Simulation summary

formula & space group & case & method & result \\
\hline
rhombohedral MoO$_3$ & R3 & - & r2SCAN meta-GGA & magnetization M 0.0 μ_B/atom \\
trigonal Ca$_3$AsSe & P3m1 & - & r2SCAN meta-GGA & volume per atom 33 Å³ per atom \\
rhombohedral ZnHfO$_3$ & R$\bar{3}$c & - & r2SCAN meta-GGA & theoretical density 8.21 g/cm3; energy above the convex hull of competing phases 79 meV atom⁻¹; atomization energy per atom 6.13 eV/atom \\
tetragonal SrRh$_2$B$_2$ & I4/mmm & - & GGA-PBEsol & magnetization M 0.0 μ_B/atom \\
cooperite (PtS) & - & - & PBEsol, with HSE06's band energies & momentum scattering time of holes 130 fs; c-axis hole mobility (tetragonal, trigonal or hexagonal crystal) 270 cm²/(V s); μ$_h$ (best axis, full matrix elements) 440 cm²/(V s); thermopower magnitude at a hole density of 10¹⁸ cm⁻³ from the same model 440 μV/K; hole DOS effective mass from the HSE06 band structure 0.76 m_e; μ$_e$ ⊥ c (tetragonal, trigonal or hexagonal) 240 cm²/(V s) \\
tetragonal CdZnGe$_2$As$_4$ & I$\bar{4}$ & - & strained cells' levels (r2SCAN, without spin-orbit coupling) & DP constant for holes 1.5 eV \\
CuZn2(AsO4)2 & P-1 & - & r2SCAN+U & calculated min. direct gap 2.35 eV \\
Ag3GaAl5 & P3m1 & - & r2SCAN meta-GGA & bulk modulus B 95 GPa \\
RhGa8 & I4/mcm & spin-orbit: if heavy & r2SCAN meta-GGA & logarithmic average phonon frequency ω$_{log}$ in r2SCAN, including any spin-orbit correction 8.5 meV; London magnetic penetration depth of the defect-free crystal (r2SCAN plus any SOC correction) 59 nm; clean-limit coherence length (r2SCAN, with any SOC correction) 92 nm; r2SCAN pairing gap variation over the Fermi surface, with spin-orbit correction if any 36 %; r2SCAN λ⟨ω²⟩ with spin-orbit correction where applied 143 meV² \\
tetragonal Ta$_2$GeSiAs$_2$ & P$\bar{4}$m2 & - & r2SCAN meta-GGA & formation enthalpy -0.5 eV/atom \\
trigonal Pd$_3$P$_2$Se$_6$S$_2$ & P$\bar{3}$m1 & - & r2SCAN+rVV10 & magnetization M 0.0 μ_B/atom \\
Ba8SrCaTi2Nb4O24 & R-3m & - & r2SCAN meta-GGA & theoretical density 5.92 g/cm3; atomization energy per atom 6.34 eV/atom \\
trigonal MgGa$_2$N$_2$ & P3m1 & - & HSE06 hybrid DFT & p-type Fermi surface complexity factor calculated with the HSE06 hybrid functional 22.6; m$_h$* in the lightest direction (HSE06) 0.31 m_e; largest principal hole effective mass (HSE06) 5.19 m_e; minimum vertical separation between the two highest valence bands near the VBM (HSE06) 0.30 eV; assured hole Fermi surface complexity factor (HSE06) 22.6; assured m*$_{DOS}$,h (HSE06) 6.64 m_e \\
Cs2BiSb & P21/c & - & r2SCAN meta-GGA & bulk modulus B 11 GPa \\
LiAuIn2 & Fm-3m & - & G₀W₀@r2SCAN & hot-electron lifetime at 2 eV (G0W0) 10.9 fs; electron λ$_{inel}$ (2 eV, G₀W₀) 12.4 nm; electron λ$_{inel}$ (5 eV, G₀W₀) 3.2 nm; G0W0 hole lifetime at 2 eV 14.0 fs; hole IMFP at 2 eV (G0W0) 16.1 nm \\
orthorhombic ZnAs$_2$ & Pna2$_1$ & (110) surface & r2SCAN meta-GGA & surface energy γ 0.6 J m-2 \\
CuNbMoTe4 & Pbcm & temperature: 600, bands: hse06, carriers: holes, doping: 19 & AMSET without the carriers' screening of phonons (r2SCAN's bands fitted to HSE06's, with spin-orbit coupling) & hole POP scattering rate at 600 K (undoped crystal) 14.5 per ps; thermoelectric power from AMSET for 10¹⁹ holes/cm³ at 600 K 363 μV/K \\
orthorhombic LaNb$_3$O$_8$ & Amm2 & - & r2SCAN meta-GGA & theoretical density 5.67 g/cm3; energy above the convex hull of competing phases 61 meV atom⁻¹; atomization energy per atom 6.88 eV/atom; DOS(E$_F$) 0.11 per eV per atom \\
triclinic Lu$_4$Sc$_9$Si$_2$S$_{11}$ & P$\bar{1}$ & (120) surface & r2SCAN meta-GGA & E$_{vac}$ − E$_F$ 2.9 eV \\
orthorhombic Sr$_9$Cd$_4$Bi$_8$Te & Pbam & - & HSE06 hybrid DFT & calculated min. direct gap 0.20 eV \\
orthorhombic Li$_3$CdZn$_2$In$_3$As$_3$P$_3$ & Pmm2 & - & r2SCAN meta-GGA & formation enthalpy -0.5 eV/atom \\
orthorhombic HoRuB$_2$ & Pnma & - & GGA-PBEsol & logarithmic average phonon frequency ω$_{log}$ 26.7 meV; London magnetic penetration depth of the defect-free crystal 126 nm; ξ$_{clean}$ 7 nm; superconducting gap variation over the Fermi surface 50 %; λ × mean-squared phonon energy 1484 meV² \\
Tl2In4GeSe8 & P21 & - & r2SCAN, an upper bound & ferroelectric double-well depth 4.5 meV atom⁻¹; barrier height ΔE for switching the polarization from +P to −P 4.5 meV atom⁻¹ \\
MgTa3O8 & Immm & - & r2SCAN, from the optical spectrum & ħω_p (Drude) 2.16 eV \\